Computed values

When β-PdBi2 (compare: structure) is calculated with PBE against the same structure, the energy in PBE above the lower structure in its try's report is 51 meV per atom.
We ran PBE against the same structure on indium bismuthide (space group P4/nmm) (compare: structure) and found that its energy in PBE above the lower structure in its try's report is -5 meV per atom.